Calculated properties

With HSE06-D3(BJ)//r2SCAN+rVV10, we obtain for the reaction O-H* + AlMe2(OiPr) → O-AlMe(OiPr)* + CH4 (AlMe2(OiPr) = isopropoxodimethylaluminium) on Cu<sub>2</sub>O(100) with a bridging OH density of 5.6 nm⁻², as a model of the native oxide on Cu (cell footprint 1.43 nm²) (remark: r2SCAN+rVV10 missed its lab check on barriers) a transition-state energy relative to the separated reactants of -1.21 eV.

Calculations on the reaction Ir(MeCp)* → Ir* + (MeCp)* on Ir(211) with rev-vdW-DF2 (remark: this method puts whole depositions too far uphill) yield a ΔE<sub>rxn</sub> (species adsorbed separately) of -0.04 eV.

With transition-state theory on rev-vdW-DF2//r2SCAN+rVV10, we obtain for the reaction C3H7Cl2Si* + H2O → C3H8Cl2OSi + H* at a full inhibitor layer of trichloro(propyl)silane (bound by Si(nPr)Cl3 + H* → SiC3H7Cl2* + HCl; 2.5 per nm²) on non-crystalline HfO<sub>2</sub> with 6.7 surface OH groups per square nanometer (lateral cell area 1.19 nm², under 10 Pa of gas) (remark: r2SCAN+rVV10 missed its lab check on layers' densities and losses; a higher saddle may lie on the way; a lower path may exist; one patch of a glass that a learned potential made; other bonds change too; the loss may only thin the layer; with estimated vibrations) a log10 of the net rate per site in s⁻¹ at 150 °C, ignoring competing reactions of -10.3, a log10 of the net rate per site in s⁻¹ at 250 °C, ignoring competing reactions of -8.3, a log10 of the net rate per site in s⁻¹ at 350 °C, ignoring competing reactions of -6.9 and a log10 of the net rate per site in s⁻¹ at 450 °C, ignoring competing reactions of -5.9.

With ωB97M(2)//PBE0-D3(BJ), we obtain for the gas-phase reaction WO2Et2 → WO2HEt + C2H4 (remark: not checked against measurements) a reaction enthalpy at 298 K of 129.3 kJ mol⁻¹.

With r²SCAN, we obtain for substitutional N on the O site in beta-gallia (charge -1, at a 4-fold site of O, Cs symmetry, local vibrational mode: the only one, mainly a stretch of Ga-N) (remark: may lie within the host's longitudinal optical band) a fractional contribution of the defect's nitrogen atom to the kinetic energy of the mode of 0.74, a fraction of the mode's kinetic energy on a nearby O atom of 0.11 and a fractional contribution to the mode kinetic energy from a Ga neighbour 1.85 Å away from the N of the defect of 0.04.

With r²SCAN, we obtain for vacant O site in a stack of non-crystalline ZrO<sub>2</sub> between TiN(001) contacts with 5.2×10¹⁴ more O atoms per cm² (in amorphous ZrO<sub>2</sub>, 4.1 Å from the outermost electrode layer at interface 1, site with 3 Zr nearest neighbours, areal density 8.6×10¹³ cm⁻²) (remark: one site in one model; only metastable here) a defect-to-electrode electron transfer (Bader charge analysis) of 0.69 and a nearest Zr-Zr distance spanning the vacancy of 3.53 angstrom.

With rev-vdW-DF2, we obtain for CH<sub>3</sub>Cl(a) → CH<sub>3</sub>(a) + Cl(a) on the Mo(111) facet (remark: not checked against measurements) a ΔE<sub>rxn</sub> (species adsorbed separately) of -2.36 eV.

Calculations on an O atom (bonded to 1 Si at 1.68 Å, 1 Ga at 1.90 Å and 1 Zn at 2.07 Å; bonded to the added Si; 3.7 Å into the amorphous InGaZn4O7 from the interface) at Si on Zn's site with added H (charge +3; 2.3 Å into the amorphous InGaZn4O7 from the interface) in a stack of bilayer of a-Al<sub>2</sub>O<sub>3</sub> on top of a-InGaZn<sub>4</sub>O<sub>7</sub> with HSE06 ΔSCF (remark: atoms' shifts narrowly missed their lab check; one small model of the interface; includes a wider rearrangement of the stack) yield a ΔE<sub>B</sub>(O 1s) relative to the same atom in the defect-free system of 2.28 eV.

Calculations on AlMe2Cl adsorbed on Si(111) with one H on each top Si atom (undissociated, 0.87 molecules/nm²) with ωB97M-V//r2SCAN+rVV10 (remark: not checked against measurements) yield an adsorption energy relative to ½ [AlMe2Cl]2 of 0.20 eV.

Calculations on the gas-phase dissociative ionization e⁻ + Si(NMe2)3(OMe) → Si(NMe2)2(OMe) + NMe2⁺ + 2 e⁻ with B2GP-PLYP-D3(BJ)//ωB97X-D3(BJ) (remark: not checked against measurements; a ground state's spin is unsure; the ion is taken intact, though it has a lower isomer) yield a 0 K thermochemical threshold energy of 13.08 eV.

With PBEsol ΔSCF on r2SCAN+rVV10 geometries, we obtain for an Al atom (bonded to H and 2 C, and to 3 Rh of the surface) of intact adsorbed AlHMe2 on pristine Rh(111) (at a coverage of 1.01/nm²) (remark: not checked against measurements; at best metastable, as a reacted form is lower) a core-level Al 2p3/2 binding-energy shift (relative to Al bonded to H and 2 C in gaseous AlHMe2, after adding the adsorbate-free surface's work function) of -1.75 eV.

With PBEsol on HSE06 geometries, we obtain for the model's 97 Si atoms bonded to four Si in the Si in a stack of nitrogen-containing SiO<sub>2</sub> on the (110) surface of silicon (remark: atoms' shifts narrowly missed their lab check; one small model of the interface; the frozen core made Si's shifts 12% too large in test molecules) a mean initial-state Si 2p BE shift vs. the mean line inside the Si of -0.02 eV, a lowest initial-state contribution to the Si 2p chemical shift from the mean peak position inside the silicon of -0.33 eV and an upper end of the range of initial-state Si 2p BE shifts from the mean line inside the Si of 0.29 eV.

With PBE0-D3(BJ) on r2SCAN+rVV10 geometries, we obtain for one Kr atom in bond-switch-generated a-SiO<sub>2</sub> of normal density (guest in the most stable position of one cell, its centre 2.85 Å from the nearest atom of the empty glass, nearest guest–host pair Kr–O at 3.00 Å) (remark: not checked against measurements; the glass is a bond-switching model) an E<sub>sol</sub> (vs. free gas, < 0 if bound) of -0.10 eV.

With r2SCAN-D4//ωB97X-D3(BJ), we obtain for the ionizing collision of an electron with a free BH(NH<sub>2</sub>) molecule producing B(NH<sub>2</sub>) + H⁺ + 2e (remark: not checked against measurements) a 0 K thermochemical threshold energy of 16.89 eV.

With r²SCAN, we obtain for an O atom (bonded to 3 In; 2.68 Å from the defect) at interstitial H (charge -1; as H on metal; nearest metals Ga at 1.6 Å, In at 2.2 Å, Zn at 3.2 Å, Zn at 3.3 Å and Zn at 3.3 Å) in a-InGaZnO (In:Ga:Zn = 3:1:2) (remark: such values missed their lab check; a learned potential made the glass; usually not the lowest form at this charge) a C_Q(¹⁷O) of 5.29 MHz and a quadrupole asymmetry parameter η of 0.58.

Calculations on the chlorine-on-oxygen substitutional defect in amorphous indium-gallium-zinc oxide (In:Ga:Zn molar ratio of 3:1:1) (O site, d(In–O) = 2.06, 2.06, 2.17 Å in the defect-free cell) with r²SCAN (remark: a learned potential made the glass; not checked against measurements; one site in one model) yield an incorporation energy of ½Cl<sub>2</sub> into the O vacancy (initial charge 0, final charge +1, Fermi energy at the CBM, negative if exothermic) of -2.02 eV and an incorporation energy of ½Cl<sub>2</sub> into the O vacancy (initial charge +2, final charge +1, Fermi energy at the CBM, negative if exothermic) of -2.26 eV.

With r2SCAN+rVV10, we obtain for an m-ZrO<sub>2</sub> (-111) slab in vacuum (P21/c, 6 cation layers) (bare slab, 2 Gd_Zr + 1 V_O per 44 Å² cell, Gd in the middle layers) (remark: not checked against measurements; the k-mesh can miss a band edge; 4f levels left out) an ionisation energy on the higher-vacuum-level side of 6.86 eV, an ionization energy of the surface with the lower vacuum level of 6.40 eV, a depth of the conduction band minimum below the higher of the two surface vacuum levels of 3.31 eV, an E<sub>EA</sub> on the low-vacuum-level side of the slab of 2.85 eV and a theoretical VBM–CBM gap (counting any surface states) of 3.55 eV.

With DD-RSH-CAM, we obtain for substitutional Mg on the B site in Al<sub>7</sub>BN<sub>8</sub> (Cm) (ordered alloy) (remark: this method missed its lab check on levels) a 300 K emission peak width (FWHM) for capture of a CBM electron by the 0 charge state of 0.66 eV.

Calculations on the reaction SiH2Cl* + H* → SiH2* + HCl(g) (elimination from an adsorbed fragment; the group's Cl leaves with the other site's H) at the two atoms of one dimer (Ge-SiH2Cl and Ge-H) on otherwise H-covered Si(001)-2×1 (2.36 nm² cell) with HSE06-D3(BJ)//r2SCAN+rVV10 (remark: not checked against measurements) yield a reaction energy including product desorption, at the best site found of 2.03 eV.

With r2SCAN+rVV10, we obtain for monoclinic P21/c Hf<sub>0.5</sub>Zr<sub>0.5</sub>O<sub>2</sub> with 6.25% cation-site La doping and 1.56% of O sites vacant for charge compensation (polar-phase (001) in-plane lattice, ε<sub>∥</sub> = +3%, this phase in its lowest-energy epitaxial orientation, single quasirandom Hf<sub>15</sub>Zr<sub>15</sub>La<sub>2</sub>O<sub>63</sub> supercell) an effective CN of O of 3.3 and a mean bond length around O of 2.145 angstrom.

With PBE0-D3(BJ)//ωB97X-D3(BJ), we obtain for the gas-phase reaction MoCl5 + HOSiH2OSiH2OH → Mo(OSiH2OSiH2OH)Cl4 + HCl (path: proton relay through the neighboring OH; second reactant: a molecular model of a pair of neighbouring silanols; surface modeled: silica) (remark: not checked against measurements; the direct proton transfer may be lower) a doublet TS enthalpy relative to isolated reactants (T = 298 K) of -22.2 kJ mol⁻¹.

Calculations on the reaction RuO4 → RuO4* (between the inhibitors) at a full inhibitor layer of CF3COOH (bound by CF3COOH → C2O2F3* + ½ H2; 6.3 per nm²), less one molecule per cell, on bare Ru(0001) surface (cell footprint 1.57 nm²) with rev-vdW-DF2//r2SCAN+rVV10 (remark: not checked against measurements; the inhibitors move aside, over an unknown barrier; the top may be a constrained point on the way into the layer) yield a transition-state energy relative to the separated reactants of 0.88 eV and a surface reaction barrier starting from the adsorbed state of 1.06 eV.

With r2SCAN-D4//ωB97X-D3(BJ), we obtain for the gas-phase dissociative electron attachment e⁻ + Rh(MeCp)2 → Rh(MeCp)⁻ + MeCp (remark: not checked against measurements) a 0 K thermochemical threshold energy of 3.08 eV.

With LAK on r2SCAN geometries, we obtain for a Ga atom (neighbours O at 1.83, 1.84 and 1.90 Å; H at 1.64 Å; nearest metal Zn at 2.84 Å; 1.64 Å from the defect) at an O vacancy holding two H (charge +2; as one H on metal and a hydroxyl; the missing O was bonded to 2 Ga and 1 Zn; nearest metals Ga at 1.8 Å, Ga at 1.9 Å, Zn at 2.1 Å, Ga at 2.5 Å and Ga at 3.7 Å) in amorphous In-Ga-Zn oxide (In:Ga:Zn = 2:1:1) (remark: such values missed their lab check; a learned potential made the glass) a ⁷¹Ga NMR quadrupolar coupling parameter C_Q of 19.1 MHz and a quadrupole asymmetry parameter η of 0.61.

Calculations on the reaction Y(CH3)2* + F* + CH4(g) → Y(CH3)3* + HF(g) at a top Y atom (originally bonded to 3 O and 3 F) on fluorinated (111)-oriented slab of bixbyite Y<sub>2</sub>O<sub>3</sub> with 3.1 × 10¹⁴ fluorine atoms per cm² (simulation cell with a 1.94 nm² cross-section parallel to the surface) with HSE06-D3(BJ)//r2SCAN+rVV10 (remark: not checked against measurements; a state may be metastable) yield a reaction energy of the ligand uptake step of 2.94 eV.

Calculations on gaseous LaEtCl2 (name: dichloro(ethyl)lanthanum) with PBE0-D3(BJ)//ωB97X-D3(BJ) (remark: not checked against measurements) yield a VIE of 8.49 eV, an ionization energy (adiabatic) of 7.52 eV, an EA_v of 0.85 eV, an adiabatic electron affinity EA_ad of 0.98 eV and a vertical detachment energy of the anion of 1.22 eV.

With ωB97M-V//r2SCAN+rVV10, we obtain for 3-hexyne adsorbed on β-Si3N4(0001) with 6.0 F and 6.0 NH per nm² (undissociated, 0.67 molecules/nm²) (remark: not checked against measurements) an adsorption energy, defined as E(adsorbate/surface) − E(surface) − E(free adsorbate) of -0.58 eV.

With PBE0-D3(BJ)//ωB97X-D3(BJ), we obtain for dissociative electron attachment to gas-phase HfCl(OH) yielding Hf(OH)⁻ + Cl (remark: not checked against measurements; the spin-orbit correction may lower a closed shell slightly too much) a 0 K thermochemical threshold energy of 5.00 eV.

With PBEsol ΔSCF on r2SCAN+rVV10 geometries, we obtain for a C atom (in C3H7Cl2Si; bonded to 2 H, C and Si) of reacted Si(nPr)Cl3 (split into C3H7Cl2Si (on Cu) and Cl (on Cu)) on pristine Cu(111) (at a coverage of 1.14/nm²) (remark: not checked against measurements; other products may be lower) a core-level C 1s binding-energy shift (relative to C bonded to 2 H, C and Si in gaseous Si(nPr)Cl3, after adding the adsorbate-free surface's work function) of -1.86 eV.

With DD-PBE0 on r2SCAN+rVV10 geometries, we obtain for a coherent rutile TiO<sub>2</sub>/ZrO<sub>2</sub> multilayer with periodic (001) stacking (7 and 1 cation planes in turn, stress-free, space group Pmna) (remark: not checked against measurements) a theoretical VBM–CBM gap of 3.24 eV.

With a mean-field microkinetic model on rev-vdW-DF2 (worse than guessing on published processes), we obtain for thermally activated (plasma-free) ALD of Al<sub>3</sub>Ta on Al<sub>3</sub>Ta(110) with Al termination, exposures in the order TaI<sub>5</sub>, Al(CH<sub>3</sub>)<sub>2</sub>Cl, H<sub>2</sub> (doses: 10 Pa for 2 s then 100 Pa for 10 s then 100 Pa for 10 s, with 5 s purges) (remark: this model missed its lab check; growth from the precursor alone may be false; saturation is unsure, as dense layers rebuild the surface; by-products leave only because the model's crowding weakens their binding; self-limited growth, with solid C favoured; the amount may depend on the film's assumed reach) a net growth per cycle of aluminum at a deposition temperature of 400 °C of 14 atoms/nm² and a net growth per cycle of tantalum at a deposition temperature of 400 °C of 4.6 atoms/nm².

Calculations on a 5-layer stack of WS2 in AbA CaC AcA BaB AbA stacking (anion positions in capital letters, lowest atomic plane first) with rev-vdW-DF2 (remark: not checked against measurements) yield a ⟨φ⟩_2 − ⟨φ⟩_1 (layer averages of the electrostatic potential at the atoms, numbered from the lowest layer) of 68.3 mV, a ⟨φ⟩_3 − ⟨φ⟩_2 (layer averages of the electrostatic potential at the atoms, numbered from the lowest layer) of 0.7 mV, a ⟨φ⟩_4 − ⟨φ⟩_3 (layer averages of the electrostatic potential at the atoms, numbered from the lowest layer) of 60.6 mV and a ⟨φ⟩_5 − ⟨φ⟩_4 (layer averages of the electrostatic potential at the atoms, numbered from the lowest layer) of -8.3 mV.